crystal & case & method & remark & result \\
\hline
free-standing wurtzite (P6_3mc) ZnO(0001) slab with 7 cation layers & 2×2 cell, with 2 × (OH⁻ added on the positive face and H⁺ added on the negative face), doped with 1 Be for Zn per 36 Å² cell, dopants in the outermost cation layer at the polarization's negative face & r²SCAN+rVV10 & not checked against measurements; sensitive to the arrangement of H; the k-mesh can miss a band edge & ionization energy at the positive polar face 4.25 eV; ionization potential of the negatively polarized surface 4.61 eV; electron affinity (positive polarization face) 2.96 eV; E$_{vac}$ − E$_{CBM}$ at the negative polar face 3.33 eV; computed electronic band gap (counting any surface states) 1.3 eV \\
a free-standing (112) film of 8 cation layers cut from tetragonal (P42/nmc) Hf0.5Zr0.5O2 & indexed on a 3.6 × 3.6 × 5.2 Å cell, Hf and Zr in alternate planes, with 1 NH3 taken up on each face per 37 Å² cell & r²SCAN+rVV10 & not checked against measurements; it may have no barrier to the lower form; sensitive to the arrangement of H; only metastable; the k-mesh can miss a band edge & ionization energy of the surface with the higher vacuum level 5.98 eV; ionization energy (IE) on the side with the lower vacuum energy 5.85 eV; electron affinity of the surface with the higher vacuum level 2.44 eV; E$_{vac}$ − E$_{CBM}$ on the side where the vacuum level is lower 2.31 eV; computed electronic band gap (counting any surface states) 3.5 eV \\
a free-standing (110) film of 6 cation layers cut from rutile (P42/mnm) TiO2 & 2×1 cell, bare, doped with 2 Sm for Ti and 1 O vacancy per 38 Å² cell, dopants in the outermost cation layer & r²SCAN+rVV10 & not checked against measurements; includes a lasting rearrangement of the host; the k-mesh can miss a band edge; 4f levels left out & ionisation energy at the face closer to the dopants 7.19 eV; ionisation energy of the far face 7.58 eV; depth of the conduction band minimum below the vacuum level of the face near the dopants 4.93 eV; depth of the conduction band minimum below the vacuum level of the far face 5.32 eV; computed electronic band gap (counting any surface states) 2.3 eV \\
slab model of the orthorhombic Pca21 Hf$_{0.5}$Zr$_{0.5}$O$_2$ (111) surface (free-standing, 6 cation layers) & polar axis c, Hf and Zr in alternate planes, with 1 × (OH⁻ added on the positive face and H⁺ added on the negative face), doped with 1 Ti for Hf per 45 Å² cell, dopants in the middle layers & r²SCAN+rVV10 & not checked against measurements; sensitive to the arrangement of H; the k-mesh can miss a band edge & ionization energy at the positive polar face 6.58 eV; ionization potential of the negatively polarized surface 6.00 eV; electron affinity (positive polarization face) 3.58 eV; E$_{vac}$ − E$_{CBM}$ at the negative polar face 3.00 eV; computed electronic band gap (counting any surface states) 3.0 eV \\
slab model of the orthorhombic Pca21 ZrO$_2$ (110) surface (free-standing, 8 cation layers) & polar axis c, with 3 × (O replaced by 2 F) on each face per 37 Å² cell & r²SCAN+rVV10 & the same calculation in HSE06 missed its lab check; it may have no barrier to the lower form; only metastable; the k-mesh can miss a band edge & IP (bulk VBM, average of both sides) 9.73 eV \\
slab model of the antipolar orthorhombic Pbca HfO$_2$ (001) surface (free-standing, 6 cation layers) & indexed on a 10.0 × 5.2 × 5.0 Å cell, bare, doped with 2 Al for Hf and 1 O vacancy per 52 Å² cell, dopants in the second cation layer & r²SCAN+rVV10 & not checked against measurements; includes a move of the O vacancy to the surface; the k-mesh can miss a band edge & ionisation energy at the face closer to the dopants 7.60 eV; ionisation energy of the far face 6.52 eV; depth of the conduction band minimum below the vacuum level of the face near the dopants 4.13 eV; depth of the conduction band minimum below the vacuum level of the far face 3.05 eV; computed electronic band gap (counting any surface states) 3.5 eV \\
isolated slab with 6 metal-atom layers built from bulk P21/c ZrO$_2$ in the ($\bar{1}$11) orientation & with 2 H2O taken up on each face, doped with 1 Ti for Zr per 44 Å² cell, dopants in the middle layers & r²SCAN+rVV10 & not checked against measurements; sensitive to the arrangement of H; the k-mesh can miss a band edge & ionization energy of the surface with the higher vacuum level 6.62 eV; ionization energy (IE) on the side with the lower vacuum energy 6.54 eV; electron affinity of the surface with the higher vacuum level 3.19 eV; E$_{vac}$ − E$_{CBM}$ on the side where the vacuum level is lower 3.11 eV; computed electronic band gap (counting any surface states) 3.4 eV \\
T-phase (P42/nmc) Hf$_{0.5}$Zr$_{0.5}$O$_2$ (101) film with 6 layers of metal ions and vacuum on both sides & indexed on a 3.6 × 3.6 × 5.2 Å cell, Hf and Zr in alternate planes, bare, doped with 2 Sm for Hf and 1 O vacancy per 45 Å² cell, dopants in the second cation layer & r²SCAN+rVV10 & not checked against measurements; the k-mesh can miss a band edge; 4f levels left out & ionisation energy at the face closer to the dopants 5.89 eV; ionisation energy of the far face 7.15 eV; depth of the conduction band minimum below the vacuum level of the face near the dopants 2.04 eV; depth of the conduction band minimum below the vacuum level of the far face 3.30 eV; computed electronic band gap (counting any surface states) 3.9 eV \\
(100)-oriented freestanding β-Ga$_2$O$_3$ (C2/m) film 6 cation layers thick & indexed on a 12.2 × 3.0 × 5.8 Å cell, 2×1 cell, bare, doped with 2 Zn for Ga and 1 O vacancy per 35 Å² cell, dopants in the outermost cation layer & one-shot HSE06 on r²SCAN+rVV10 orbitals and geometries & not checked against measurements; the k-mesh can miss a band edge & ionisation energy at the face closer to the dopants 7.78 eV; ionisation energy of the far face 8.04 eV; depth of the conduction band minimum below the vacuum level of the face near the dopants 3.88 eV; depth of the conduction band minimum below the vacuum level of the far face 4.14 eV; computed electronic band gap (counting any surface states) 3.9 eV \\
isolated slab with 6 metal-atom layers built from bulk P21/c HfO$_2$ in the (001) orientation & 2×1 cell, bare, doped with 1 La for Hf and 1 F for O per 53 Å² cell, dopants in the outermost cation layer & one-shot HSE06 on r²SCAN+rVV10 orbitals and geometries & not checked against measurements; the k-mesh can miss a band edge & ionisation energy at the face closer to the dopants 7.13 eV; ionisation energy of the far face 8.17 eV; depth of the conduction band minimum below the vacuum level of the face near the dopants 1.74 eV; depth of the conduction band minimum below the vacuum level of the far face 2.78 eV; computed electronic band gap (counting any surface states) 5.4 eV \\
isolated slab with 6 metal-atom layers built from bulk P21/c Hf$_{0.5}$Zr$_{0.5}$O$_2$ in the ($\bar{1}$11) orientation & Hf and Zr in alternate planes, with 2 H2O taken up on each face, doped with 2 Y for Hf and 1 O vacancy per 44 Å² cell, dopants in the second cation layer at the face with the higher vacuum level before doping & one-shot HSE06 on r²SCAN+rVV10 orbitals and geometries & not checked against measurements; sensitive to the arrangement of H; the k-mesh can miss a band edge & E$_{vac}$ − E$_{VBM}$ at the face with the higher vacuum level before doping 7.16 eV; IE at the face with the lower vacuum level in the undoped film 7.26 eV; electron affinity on the side that had the higher vacuum level in the undoped film 1.67 eV; EA, face with the lower undoped vacuum level 1.77 eV; computed electronic band gap (counting any surface states) 5.5 eV \\
a free-standing (010) film of 6 cation layers cut from polar orthorhombic (Pca21) HfO2 & polar axis c, 2×1 cell, bare, doped with 2 Y for Hf and 1 O vacancy per 53 Å² cell, dopants in the outermost cation layer at the face with the higher vacuum level before doping & r²SCAN+rVV10 & not checked against measurements; the k-mesh can miss a band edge & E$_{vac}$ − E$_{VBM}$ at the face with the higher vacuum level before doping 6.35 eV; IE at the face with the lower vacuum level in the undoped film 8.12 eV; electron affinity on the side that had the higher vacuum level in the undoped film 2.60 eV; EA, face with the lower undoped vacuum level 4.37 eV; computed electronic band gap (counting any surface states) 3.8 eV \\
P-3m1 hexagonal La$_2$O$_3$ (0001) film, free-standing, 4 cation layers & indexed on a 3.9 × 3.9 × 6.1 Å cell, 2×2 cell, with 2 × (O added as a peroxide) on each face per 53 Å² cell & HSE06 on r²SCAN+rVV10 geometries & this method missed its lab check; the k-mesh can miss a band edge & IP (bulk VBM, average of both sides) 6.13 eV \\
unsupported (111) thin film of fluorite-structured CeO$_2$ (Fm-3m) with 6 cation layers & 1×2 cell, bare, doped with 2 Y for Ce and 1 O vacancy per 102 Å² cell, dopants in the second cation layer & r²SCAN+rVV10 & not checked against measurements; the k-mesh can miss a band edge & ionisation energy at the face closer to the dopants 6.21 eV; ionisation energy of the far face 6.63 eV; depth of the conduction band minimum below the vacuum level of the face near the dopants 4.22 eV; depth of the conduction band minimum below the vacuum level of the far face 4.64 eV; computed electronic band gap (counting any surface states) 2.0 eV \\